Computed values

Compound, Space group, Case, Method, Remark, Electron affinity [eV]
orthorhombic perovskite InO3Y(001) surface, -, 10.9 Å thick film, DFT-LDA, -, 4.14
MgNiO3(001) surface, #62, 4.9 Å thick film, GGA-PBEsol, -, 5.69
MgPb4S2Se3(11-20) surface, #160, 8.3 Å thick film, r2SCAN meta-GGA, "doubtful: the cells may differ in a second way, such as a distortion that only some of them made, so their differences needn't come from the stated change", 3.12
Be3N2, -, "(10-10)-cut slab, around 7 angstroms thick, outermost beryllium swapped out for manganese", HSE06 hybrid DFT, doubtful: the result may owe much to the strain of another method's geometry, 2.27
Mg2CdZnS4, Cm, "(010) surface, 8.0 Å film", r2SCAN meta-GGA, -, 3.35
Cs2Pb2Se4Sr(010) surface, #12, 8.6 Å thick film, GGA-PBEsol, -, 2.36
RbAgC2, P4/mmm, "(110) surface, 12.6 Å film", r2SCAN+rVV10, -, 2.35
Br6SeTl2(101) surface, #87, 5.9 Å thick film, GGA-PBEsol, -, 4.71
Cu3La2O6Y(110) surface, #12, 3.6 Å thick film, HSE06 hybrid DFT, -, 1.83
half-Heusler RuSbV(110) surface, -, 10.6 Å thick film, GGA-PBEsol, -, 4.35
KSTl(100) surface, #11, 5.6 Å thick film, r2SCAN+SOC, -, 1.72
BeHgMgS3(11-20) surface, #156, 7.7 Å thick film, r2SCAN meta-GGA, -, 3.72
CdI2, #166, "2D sheet, thickness of 2 layers", r2SCAN+D3(BJ), -, 3.81
InS3Si, -, "neutral Si-on-In antisite defect (SiIn) in a sheet, 30-atom supercell", v2-sregTM, doubtful, 4.72
Cl2H2MnO(100) surface, #62, 8.9 Å thick film, GGA-PBEsol, -, 3.66
BiCuS2(100) surface, #43, 7.6 Å thick film, DFT-LDA, -, 3.64